Computed values

Compound & System & Theory & Remark & Total electron-impact ionization cross section at 70 eV [Å²] & Total electron-impact ionization cross section at 100 eV [Å²] & Total electron-impact ionization cross section at 200 eV [Å²] & Total electron-impact ionization cross section at 500 eV [Å²] & Total electron-impact ionization cross section at 1000 eV [Å²] \\
\hline
gaseous MnI3 & name: manganese triiodide & binary-encounter-Bethe (BEB) theory on Hartree-Fock orbitals with an ωB97M-V threshold & not checked against measurements; its ionization threshold is unsure; Hartree-Fock's electronic state may differ from DFT's; spin-contaminated & 17.7 & 16.4 & 12.2 & 6.87 & 4.12 \\
gaseous BiOCl & name: chlorooxobismuth & binary-encounter-Bethe (BEB) theory on Hartree-Fock orbitals with an ωB97M-V threshold & not checked against measurements & 8.91 & 8.58 & 6.71 & 3.88 & 2.34 \\
gaseous AlH2(nPr) & name: dihydrido(propyl)aluminium & binary-encounter-Bethe (BEB) theory on Hartree-Fock orbitals with an ωB97M-V threshold & not checked against measurements & 12.2 & 11.6 & 8.88 & 5.07 & 3.04 \\
gaseous Ta(SiCl3)Cl4 & name: tetrachloro(trichlorosilyl)tantalum & binary-encounter-Bethe (BEB) theory on Hartree-Fock orbitals with an ωB97M-V threshold & not checked against measurements; Hartree-Fock's electronic state may differ from DFT's & 26.3 & 25.5 & 19.9 & 11.5 & 6.91 \\
gaseous GaCl2(NEt2) & name: dichloro(diethylamido)gallium & binary-encounter-Bethe (BEB) theory on Hartree-Fock orbitals with an ωB97M-V threshold & not checked against measurements & 20.9 & 20.5 & 16.4 & 9.80 & 6.02 \\
gaseous GaCl(NH3) & name: amminechlorogallium & binary-encounter-Bethe (BEB) theory on Hartree-Fock orbitals with an ωB97M-V threshold & not checked against measurements & 9.77 & 9.38 & 7.42 & 4.47 & 2.78 \\
gaseous GeMeI3 & name: triiodo(methyl)germane & binary-encounter-Bethe (BEB) theory on Hartree-Fock orbitals with an ωB97M-V threshold & not checked against measurements & 20.8 & 19.1 & 14.0 & 7.68 & 4.53 \\
gaseous SnMe3(OAc) & name: (acetato)trimethyltin & binary-encounter-Bethe (BEB) theory on Hartree-Fock orbitals with an ωB97M-V threshold & not checked against measurements & 19.1 & 18.8 & 15.1 & 8.92 & 5.43 \\
gaseous RhBr2 & name: rhodium dibromide & binary-encounter-Bethe (BEB) theory on Hartree-Fock orbitals with an ωB97M-V threshold & not checked against measurements; Hartree-Fock's electronic state may differ from DFT's & 12.3 & 11.7 & 9.08 & 5.28 & 3.19 \\
gaseous InBr3(NCMe) & name: (acetonitrile)tribromoindium & binary-encounter-Bethe (BEB) theory on Hartree-Fock orbitals with an ωB97M-V threshold & not checked against measurements & 21.7 & 20.7 & 16.1 & 9.35 & 5.67 \\
gaseous MoHF2 & name: difluorohydridomolybdenum & binary-encounter-Bethe (BEB) theory on Hartree-Fock orbitals with an ωB97M-V threshold & not checked against measurements; Hartree-Fock's electronic state may differ from DFT's & 6.30 & 6.52 & 5.73 & 3.68 & 2.31 \\
gaseous ReH2 & name: rhenium dihydride & binary-encounter-Bethe (BEB) theory on Hartree-Fock orbitals with an ωB97M-V threshold & not checked against measurements; Hartree-Fock's electronic state may differ from DFT's; a ground state's spin is unsure & 6.41 & 6.07 & 4.71 & 2.73 & 1.65 \\
gaseous ZnCl(hmds) & name: (bis(trimethylsilyl)amido)chlorozinc & binary-encounter-Bethe (BEB) theory on Hartree-Fock orbitals with an ωB97M-V threshold & not checked against measurements & 30.2 & 29.4 & 23.4 & 13.8 & 8.46 \\
gaseous AsEt & name: ethylarsenic & binary-encounter-Bethe (BEB) theory on Hartree-Fock orbitals with an ωB97M-V threshold & not checked against measurements & 9.86 & 9.27 & 7.00 & 3.95 & 2.36 \\
gaseous [GaI3]2 & name: gallium triiodide dimer & binary-encounter-Bethe (BEB) theory on Hartree-Fock orbitals with an ωB97M-V threshold & not checked against measurements & 33.7 & 31.1 & 23.0 & 13.1 & 7.90 \\
gaseous SiHFI & name: fluoroiodosilyl radical & binary-encounter-Bethe (BEB) theory on Hartree-Fock orbitals with an ωB97M-V threshold & not checked against measurements & 9.09 & 8.57 & 6.55 & 3.76 & 2.26 \\